{"compound": "Sn3NiLa2", "space_group": "Pmm2, #25", "method": "r2SCAN", "DOS at the Fermi level [per eV per atom]": 0.44}
{"compound": "InPdAgO4", "space_group": "Imma, #74", "method": "r2SCAN", "dNN(Pd–O) [Å]": 2.03, "dNN(In–O) [Å]": 2.17, "dNN(Ag–O) [Å]": 2.25}
{"compound": "Al2Pt2Pd", "space_group": "P4/mbm, #127", "method": "r2SCAN", "Im ε_inter at ħω = 0.5 eV": 58, "Im ε_inter at ħω = 0.75 eV": 36, "Im ε_inter at ħω = 1 eV": 27, "Im ε_inter at ħω = 1.25 eV": 21, "Im ε_inter at ħω = 1.5 eV": 19, "Im ε_inter at ħω = 2 eV": 18}
{"compound": "AuY6Br10", "space_group": "P-1, #2", "method": "r2SCAN+rVV10", "ΔHf [eV atom⁻¹]": -1.8}
{"compound": "Rh4WLi3", "space_group": "I4/mmm, #139", "method": "r2SCAN", "V/N [Å^3/atom]": 13}
{"compound": "Ni10GeB3", "space_group": "Fm-3m, #225", "method": "r2SCAN", "Ni-3d N(EF) per eV per Ni atom": 0.38, "Ge-4s N(EF) per eV per Ge atom": 0.030, "Ge-4p N(EF) per eV per Ge atom": 0.18, "B-2p N(EF) per eV per B atom": 0.085}
{"compound": "Zn2(AsO4)(OH)", "space_group": "Pnnm", "method": "r2SCAN+SOC", "spin splitting of the valence band [meV]": 0.00, "α (VB spin splitting) [eV Å]": 0.00, "conduction-band spin splitting Δc [meV]": 0.00, "spin-splitting coefficient αCB [eV Å]": 0.00}
{"compound": "Sc2SbTe", "space_group": "P6_3/mmc, #194", "method": "r2SCAN+rVV10", "σ_abs/V for a small spherical nanoparticle in water at λ = 400–700 nm [μm²/μm³]": 13, "σ_abs/V for a small spherical nanoparticle in water at λ = 700–1350 nm [μm²/μm³]": 8.9}
{"compound": "Ga4PtY", "space_group": "Cmcm, #63", "method": "r2SCAN", "dNN(Pt–Ga) [Å]": 2.46, "dNN(Ga–Ga) [Å]": 2.68, "dNN(Y–Ga) [Å]": 2.83}
{"compound": "Ga2Ru3Mn", "space_group": "Cmmm, #65", "method": "r2SCAN", "average Bader charge of Mn [e]": 0.76, "average Bader charge of Ru [e]": -0.58, "average Bader charge of Ga [e]": 0.49}
{"compound": "Au4Cu2La3", "space_group": "C2/m, #12", "method": "r2SCAN", "worst-axis resistivity scaling figure of merit ρ0 × λ [×10⁻¹⁶ Ω m²]": 18.8}
{"compound": "Mn8N", "space_group": "P4_2/mnm, #136", "method": "r2SCAN", "number of electrons in occupied 3d states per Mn atom": 5.5, "occupied Mn 3d band center relative to the Fermi level [eV]": -3.47, "number of electrons in occupied 2p states per N atom": 4.4, "occupied N 2p band center relative to the Fermi level [eV]": -5.59}
{"compound": "Mg9LaBa2", "space_group": "R-3m, #166", "method": "r2SCAN", "Im ε_inter at ħω = 3 eV": 9.8, "Im ε_inter at ħω = 5 eV": 2.0}
{"compound": "Bi2Rh2Sc7", "space_group": "Imm2, #44", "method": "r2SCAN", "principal component of the electric field gradient at the rhodium site [×10²¹ V/m²]": 15.0, "asymmetry parameter of the electric field gradient at Rh": 0.34}
{"compound": "BiNa2SbS4", "space_group": "P2/m, #10", "method": "r2SCAN", "ΔHf [eV atom⁻¹]": -0.8}
{"compound": "Sc2ZrP2", "space_group": "P4/mbm", "method": "r2SCAN", "σ_abs/V for a small spherical nanoparticle in water at λ = 400–700 nm [μm²/μm³]": 14, "σ_abs/V for a small spherical nanoparticle in water at λ = 700–1350 nm [μm²/μm³]": 7.2}
{"compound": "Al2Mg9Sr", "space_group": "I4_1/amd, #141", "method": "r2SCAN", "mean Sr Bader volume [Å3]": 23.8, "mean Mg Bader volume [Å3]": 14.3, "mean Al Bader volume [Å3]": 60.3}
{"compound": "Ac4Rh3", "space_group": "C2/m", "method": "r2SCAN", "dNN(Ac–Rh) [Å]": 2.88}
{"compound": "C16H12N2S2", "space_group": "P2_1/m, #11", "method": "r2SCAN+rVV10", "average Bader charge of C [e]": 0.02, "average Bader charge of H [e]": 0.07, "average Bader charge of N [e]": -0.67, "average Bader charge of S [e]": 0.10}
{"compound": "Ag2MgY3", "space_group": "P4/mmm, #123", "method": "r2SCAN", "principal component of the electric field gradient at the magnesium site [×10²¹ V/m²]": 0.06, "asymmetry parameter of the electric field gradient at Mg": 0.00, "absolute value of the nuclear quadrupole coupling constant of magnesium [MHz]": 0.266, "highest nuclear quadrupole resonance frequency of magnesium [MHz]": 0.080, "principal component of the electric field gradient at the silver site [×10²¹ V/m²]": -1.43, "asymmetry parameter of the electric field gradient at Ag": 0.00}
{"compound": "Y2IrAgAl4", "space_group": "Amm2", "method": "r2SCAN", "G-modulus [GPa]": 57.2, "Young modulus [GPa]": 143, "lateral contraction ratio ν": 0.25, "density [g cm⁻³]": 6.31, "bulk modulus (K) [GPa]": 92.3, "universal elastic anisotropy index": 0.60}
{"compound": "BiIn2SnSe4", "space_group": "P2/m", "method": "r2SCAN+rVV10", "worst-axis resistivity scaling figure of merit ρ0 × λ [×10⁻¹⁶ Ω m²]": 28.0}
{"compound": "ordered PbZr0.625Ti0.375O3", "space_group": "Pm, #6", "method": "r2SCAN", "dNN(Ti–O) [Å]": 1.76, "dNN(Zr–O) [Å]": 1.98, "dNN(Pb–O) [Å]": 2.35}
{"compound": "ZnMgCa3", "space_group": "Cmcm, #63", "method": "r2SCAN", "dNN(Ca–Mg) [Å]": 3.28, "dNN(Ca–Zn) [Å]": 3.29}
{"compound": "CaY2Pd3", "space_group": "P4/mmm", "method": "r2SCAN", "CIE L*": 79, "CIELAB a*": 3, "b* value": 18, "chroma (C*ab)": 18}
{"compound": "RbCu2ThCl8", "space_group": "P-1", "method": "HSE06", "largest absolute integrated magnetization in any Cu atomic sphere [Bohr magnetons]": 0.34, "largest absolute integrated magnetization in any Cl atomic sphere [Bohr magnetons]": 0.10}
{"compound": "IrV6As", "space_group": "Pm-3, #200", "method": "r2SCAN", "DOS at the Fermi level [per eV per atom]": 1.04}
{"compound": "Pr2Ni3Ge5", "space_group": "Ibam", "method": "r2SCAN", "Im ε_inter at ħω = 3 eV": 14, "Im ε_inter at ħω = 5 eV": 11}
{"compound": "CrNa2KH6", "space_group": "P2_1/c, #14", "method": "HSE06", "computed direct band gap [eV]": 4.10}
{"compound": "magnesium niobate", "space_group": "P2_1/c, #14", "method": "r2SCAN", "m* of holes at 4° from the normal to (001) [m0]": 3.5, "hole effective mass at 4° from the a axis [m0]": 5.8, "mh* along b [m0]": 7.3}
{"compound": "Cu5PdSi2", "space_group": "Immm, #71", "method": "r2SCAN", "worst-axis resistivity scaling figure of merit ρ0 × λ [×10⁻¹⁶ Ω m²]": 11.5}
{"compound": "Al7Au3Dy", "space_group": "R-3c, #167", "method": "r2SCAN", "DOS at the Fermi level [per eV per atom]": 0.18}